Calculated properties

Pd14 Sn1 Te1 [P4/mmm, tetragonal]
functional: r2SCAN meta-GGA
calculated band gap: 0.00 eV

LaPdSn [P-62m]
functional: r2SCAN meta-GGA
calculated band gap: 0.00 eV

O12 Ti3 W2 [Pbcn, orthorhombic]
functional: HSE06 hybrid DFT
calculated band gap: 3.73 eV

Cu1 La1 S2 [P21/c, monoclinic]
functional: HSE06 hybrid DFT
calculated band gap: 2.19 eV